Simulation summary

At the HSE06 level, an O vacancy with added F near the interface of Al2SiO5 on GaN(0001) (0.8 Å into the amorphous Al2SiO5 from interface 1, the Ga face, (0001), of GaN against Al2SiO5) (remark: one site in one model; not checked against measurements) shows a binding energy (positive if bound) relative to a free F atom (charge +1 before and after) of 6.12 eV and a binding energy (positive if bound) relative to a free F atom (Fermi level at the CBM of GaN) of 5.64 eV.

According to r2SCAN, NiAl (space group Pm-3m, #221) (uniaxial strain ⊥ (110), zero transverse strain) has a strain energy (at 1.2% tensile strain) of 1.6 meV/atom, a strain energy (at 3% tensile strain) of 10.0 meV/atom, a strain energy (at 6% tensile strain) of 37.3 meV/atom and a strain energy (at 9% tensile strain) of 78.4 meV/atom.

At the r2SCAN level, an O atom (bonded to 1 In and 2 Ga; 3.25 Å from the defect) at interstitial H (charge -1; as H on metal; nearest metals In at 1.8 Å, In at 2.0 Å, In at 3.0 Å, In at 3.4 Å and Ga at 3.5 Å) in amorphous In-Ga mixed oxide with a molar In-to-Ga ratio of 2:1 (remark: not checked against measurements; a learned potential made the glass; usually not the lowest form at this charge; includes a lasting rearrangement of the glass; without the cell's charged background, about 0.2 eV higher per unit of positive charge; with the core hole its sign may differ) shows an initial-state O 1s binding-energy shift (relative to its element's mean in the defect-free film) of 0.34 eV and an initial-state O 1s binding-energy shift (relative to the same atom without the defect) of -0.03 eV.

According to ωB97X-D3(BJ), the transition state of the gas-phase ligand exchange Mo(N(CH3)2)4 + Al(CH3)3 → Mo(N(CH3)2)3(CH3) + Al(N(CH3)2)(CH3)2 (along the singlet reaction coordinate) has a magnitude of the imaginary frequency of 58 cm-1 and a total Hirshfeld charge on the first reactant's atoms of 0.06 e.

At the r²SCAN+rVV10 level, cadmium-doped ZnS, rocksalt phase, doping level 50% of cation sites (zero stress, one Zn24Cd24S48 special quasirandom structure (SQS)) shows an effective coordination number of Zn of 4.1, a mean bond length of Zn of 2.411 Å, an effective coordination number of Cd of 5.5, a mean bond length of Cd of 2.679 Å, an effective coordination number of S of 4.5 and a mean bond length of S of 2.524 Å.

At the r²SCAN + T-matrix and Boltzmann transport level, Cr on C's site in 4H-SiC (space group P63mc) (4H polytype, quasi-cubic (k) C site, neutral, 2 unpaired electrons, Cr relaxed off the site, like an interstitial beside a vacancy, 1e20 defects/cm³, averaged over directions) (remark: this method missed its lab check; leaves out scattering by the defect's spin or reorientation) shows a lattice thermal conductivity at 300 K (with only the defect's mass change) of 248 W/(m K) and a lattice thermal conductivity at 300 K (with only the defect's force-constant change) of 190 W/(m K).

At the ωB97M-V//ωB97X-D3(BJ) level, the product complex of the gas-phase protolysis InF3 + PH3 → In(PH2)F2 + HF (singlet) (remark: not checked against measurements) shows an enthalpy at 298 K relative to the separated reactants of -91.1 kJ/mol.

At the HSE06 on r²SCAN geometries level, a Ga atom (bonded to 4 O at 1.84 to 1.92 Å) in amorphous In-Ga mixed oxide with a molar In-to-Ga ratio of 1:1 (pristine, quenched model 6) (remark: such values missed their lab check; a learned potential made the glass) shows a quadrupole coupling C_Q of ⁷¹Ga of -13.8 MHz.